tetragonal CoInSn [P4mm, No. 99], at a pressure of 4 GPa | DFT (PBEsol) | average volume per atom 18 Å^3/atom
triclinic C$_{4}$Br$_{4}$S$_{3}$ [P-1, No. 2], same cell size and shape as C$_{4}$Cl$_{4}$S$_{3}$ | HSE06+D3(BJ) | theoretical smallest direct gap 2.510 eV
orthorhombic TiCo$_{2}$CuAl$_{2}$ [Amm2, No. 38] | EAM (force field) (remark: doubtful: it relaxed to a cell whose proportions differ from the given one's by over 8%) | average volume per atom 14 Å^3/atom
Pd7Pb [Fm-3m] | r2SCAN+rVV10 | average volume per atom 16 Å^3/atom
Ti2MnIr2PdAl2 [P-4m2], +2.4% biaxial strain in the (001) plane, other dimensions held | MACE-MPA-0 (machine-learned potential) | E(ε) − E(0) 18.27 meV/atom | average of the two in-plane principal stresses (tension taken as positive) 7.890 GPa
tetragonal La$_{2}$ScAlO$_{6}$ [I4/m, No. 87], same cell size and shape as La$_{2}$LuAlO$_{6}$ | HSE06 hybrid DFT | mean NN distance 2.071 Å | mean distance d$_{avg}$ of the 6 nearest atoms from the Sc site 2.107 Å
Ta4Ga3Al [Pmm2], +0.5% uniaxial strain along [001] | HSE06 hybrid DFT | theoretical energy gap 0.0 eV
tetragonal ZrVGe [I4/mmm, No. 139] | DFT (PBEsol) | average volume per atom 16 Å^3/atom
tetragonal IrGa$_{4}$Al [I4/mcm, No. 140], -2.4% equibiaxial strain in (001) | DFT (PBEsol) | average volume per atom 16 Å^3/atom
cubic TiCoNiZn [F-43m, No. 216] | MS2 | density of states within about 0.2 eV of the Fermi energy 0.869 states/eV per atom | ⟨v$_{F}$⟩ 2.643 10⁵ m/s
monoclinic C$_{2}$H$_{8}$N$_{2}$ [P2$_{1}$/c, No. 14], at a pressure of 1 GPa | r2SCAN+D3(BJ) (remark: doubtful: two programs disagree under rVV10) | hole eff. mass (directional harmonic avg.) 1.142 m₀
rhombohedral Pb$_{3}$SnHgSe$_{5}$ [R3m, No. 160] | DFT (PBEsol) | average volume per atom 27 Å^3/atom